DFT results

Task: estimate the binary-encounter-Bethe (BEB) theory on Hartree-Fock orbitals with an ωB97M-V threshold result for gaseous GeH2(C2H4) (name: (ethylene)dihydridogermanium) (remark: not checked against measurements).
Answer: electron-impact ionization rate coefficient (Maxwellian electrons, kT = 2 eV) 6.7e-16 m³/s, electron-impact ionization rate coefficient (Maxwellian electrons, kT = 3 eV) 4e-15 m³/s, electron-impact ionization rate coefficient (Maxwellian electrons, kT = 5 eV) 2e-14 m³/s and electron-impact ionization rate coefficient (Maxwellian electrons, kT = 10 eV) 8.5e-14 m³/s

Task: estimate the binary-encounter-Bethe (BEB) theory on Hartree-Fock orbitals with an ωB97M-V threshold result for gaseous MgMe(OH) (name: hydroxo(methyl)magnesium) (remark: not checked against measurements).
Answer: electron-impact ionization rate coefficient (Maxwellian electrons, kT = 2 eV) 2.2e-16 m³/s, electron-impact ionization rate coefficient (Maxwellian electrons, kT = 3 eV) 1.8e-15 m³/s, electron-impact ionization rate coefficient (Maxwellian electrons, kT = 5 eV) 1.1e-14 m³/s and electron-impact ionization rate coefficient (Maxwellian electrons, kT = 10 eV) 5.6e-14 m³/s

Task: estimate the binary-encounter-Bethe (BEB) theory on Hartree-Fock orbitals with an ωB97M-V threshold result for gaseous GaHFCl (name: chlorofluorohydridogallium) (remark: not checked against measurements).
Answer: electron-impact ionization rate coefficient (Maxwellian electrons, kT = 2 eV) 7e-17 m³/s, electron-impact ionization rate coefficient (Maxwellian electrons, kT = 3 eV) 8.1e-16 m³/s, electron-impact ionization rate coefficient (Maxwellian electrons, kT = 5 eV) 6.7e-15 m³/s and electron-impact ionization rate coefficient (Maxwellian electrons, kT = 10 eV) 4e-14 m³/s

Q: What does binary-encounter-Bethe (BEB) theory on Hartree-Fock orbitals with an ωB97M-V threshold give for gaseous Mo(NtBu)H (name: (tert-butylimido)hydridomolybdenum) (remark: not checked against measurements; Hartree-Fock's electronic state may differ from DFT's)?
A: The electron-impact ionization rate coefficient (Maxwellian electrons, kT = 2 eV) is 7e-16 m³/s, the electron-impact ionization rate coefficient (Maxwellian electrons, kT = 3 eV) is 4.6e-15 m³/s, the electron-impact ionization rate coefficient (Maxwellian electrons, kT = 5 eV) is 2.6e-14 m³/s and the electron-impact ionization rate coefficient (Maxwellian electrons, kT = 10 eV) is 1.3e-13 m³/s.

Q: What does binary-encounter-Bethe (BEB) theory on Hartree-Fock orbitals with an ωB97M-V threshold give for gaseous Sn(OAc)2 (name: bis(acetato)tin) (remark: not checked against measurements)?
A: The electron-impact ionization rate coefficient (Maxwellian electrons, kT = 2 eV) is 2.9e-16 m³/s, the electron-impact ionization rate coefficient (Maxwellian electrons, kT = 3 eV) is 2.4e-15 m³/s, the electron-impact ionization rate coefficient (Maxwellian electrons, kT = 5 eV) is 1.7e-14 m³/s and the electron-impact ionization rate coefficient (Maxwellian electrons, kT = 10 eV) is 9.8e-14 m³/s.

Q: What does binary-encounter-Bethe (BEB) theory on Hartree-Fock orbitals with an ωB97M-V threshold give for gaseous GaMe(NiPr2) (name: (diisopropylamido)(methyl)gallium) (remark: not checked against measurements)?
A: The electron-impact ionization rate coefficient (Maxwellian electrons, kT = 2 eV) is 8.9e-16 m³/s, the electron-impact ionization rate coefficient (Maxwellian electrons, kT = 3 eV) is 5.5e-15 m³/s, the electron-impact ionization rate coefficient (Maxwellian electrons, kT = 5 eV) is 3.2e-14 m³/s and the electron-impact ionization rate coefficient (Maxwellian electrons, kT = 10 eV) is 1.6e-13 m³/s.

Q: What does binary-encounter-Bethe (BEB) theory on Hartree-Fock orbitals with an ωB97M-V threshold give for gaseous Mo(CO)4(PF3) (name: tetracarbonyl(trifluorophosphine)molybdenum) (remark: not checked against measurements; Hartree-Fock's electronic state may differ from DFT's)?
A: The electron-impact ionization rate coefficient (Maxwellian electrons, kT = 2 eV) is 6.2e-16 m³/s, the electron-impact ionization rate coefficient (Maxwellian electrons, kT = 3 eV) is 3.9e-15 m³/s, the electron-impact ionization rate coefficient (Maxwellian electrons, kT = 5 eV) is 2.2e-14 m³/s and the electron-impact ionization rate coefficient (Maxwellian electrons, kT = 10 eV) is 1.1e-13 m³/s.

Q: What does binary-encounter-Bethe (BEB) theory on Hartree-Fock orbitals with an ωB97M-V threshold give for gaseous BCpCl2 (name: dichloro(cyclopentadienyl)borane) (remark: not checked against measurements)?
A: The electron-impact ionization rate coefficient (Maxwellian electrons, kT = 2 eV) is 4.7e-16 m³/s, the electron-impact ionization rate coefficient (Maxwellian electrons, kT = 3 eV) is 3.6e-15 m³/s, the electron-impact ionization rate coefficient (Maxwellian electrons, kT = 5 eV) is 2.3e-14 m³/s and the electron-impact ionization rate coefficient (Maxwellian electrons, kT = 10 eV) is 1.2e-13 m³/s.